Simulation summary

1. CaIrSn, (100) thin film, approximately 11 Å thick, indexed in the ordered unit cell, with La on the outermost Ca sites: rMS-RPBEl theoretical E_gap 0.00 eV